Simulation summary

RPBE//r²SCAN+rVV10 gives the reaction O-SbCl2* + Te(SiMe3)2 → O-SbCl(Te(SiMe3))* + SiMe3Cl (ligand swap with a co-reactant; following O-H* + SbCl3 → O-SbCl2* + HCl; the grafted Sb is bonded to one O of the surface) on α-cristobalite SiO₂(101) terminated by 4.9 non-geminal single silanol groups per nm² (1.63 nm² cell) (remark: not checked against measurements) an E_ads before reaction (negative = bound) of 0.31 eV, a reaction energy from separated reactants to separated products of -0.11 eV, an overall reaction energy at the best site found, separated reactants to separated products of -0.31 eV, a product-complex energy relative to the separated reactants (products adsorbed, not yet desorbed) of 0.06 eV and an energy needed to release the adsorbed product into the gas phase of -0.17 eV.

r²SCAN+rVV10 gives the etch step I2(g) → I (on its neighbour I) + I (on the site's own Ge), with the surface's Ge-I parted (the first reaction of I2 near the Ge-Ge back bond of (*Ge)GeI3; once the site has reacted with 2 HI) on mono-H-terminated Ge(111), one H per top-layer Ge (1.25 nm² cell) (remark: not checked against measurements) an E_ads before reaction (negative = bound) of -0.66 eV and an E(product) − E(separated reactants) of -0.62 eV.

rev-vdW-DF2//r²SCAN+rVV10 predicts that the etch step CF3(g) → CF3 (on the site's neighbour Si), with none of the surface's bonds parted (the first reaction of CF3• near the Si-Si back bond of (*Si)2(*SiF)SiF) on F-terminated Si(100)-(2×1) (one F per dimer atom) (1.18 nm² cell) (remark: not checked against measurements) has an adsorption energy E_ads before reaction (negative = exothermic) of -0.20 eV and an E(product) − E(separated reactants) of -0.28 eV.

rev-vdW-DF2//r²SCAN+rVV10 gives the ligand transfer F* + SnCl4 → Cl* + SnFCl3, which hands Cl to a top Hf atom (originally bonded to 5 F and 3 O) on fluorinated m-HfO₂(1̄11) with 18.3 F/nm² (1.31 nm² cell) (remark: not checked against measurements; the starting site has a lower form; the surface is metastable, as it has a lower form) an E_ads before reaction (negative = bound) of -0.40 eV, a reaction energy from the separated reactants to the separated products of 0.74 eV, a final-state energy before desorption, relative to the separated reactants of -0.13 eV and an energy of the desorbed gaseous product relative to its adsorbed state of 0.87 eV.

HSE06-D3(BJ)//r²SCAN+rVV10 with a CCSD(T) cluster correction predicts that the etch step (*N)3Si(NH2) + HF(g) → (*N)3SiF + NH3(g) (HF replacing NH2, with a neighbouring group of the surface as the proton's relay) on amorphous Si3N4 with 4.3 NH2 and 4.3 NH per nm² (at the Si that starts bonded to N at 1.72, N at 1.75, N at 1.77 and N at 1.77 Å, whose 1.72 Å bond breaks, 1.16 nm² cell) (remark: not checked against measurements; one patch of a glass that a learned potential made; one site of one small amorphous model; the surface is metastable, as it has a lower form) has an adsorption energy E_ads before reaction (negative = exothermic) of -0.83 eV.